| Crystal | Symmetry | System | Theory | Remark | Isotropic part of the ⁷⁵As hyperfine interaction [MHz] | b(⁷⁵As) (anisotropic hf term, A∥ = a + 2b) [MHz] |
|---|---|---|---|---|---|---|
| zinc-blende GaAs | F-43m | As on Ga's site next to B on Ga's site, charge +1, spin 1/2, about Cs symmetry, nucleus: As with 1 As at 2.49 Å and 3 Ga at 2.49 Å, 4.15 Å from the atom with the most spin, mean of 2 alike | DD-PBE0 on HSE06 geometries | the isotropic part lacks core polarization | 31.5 | 26.4 |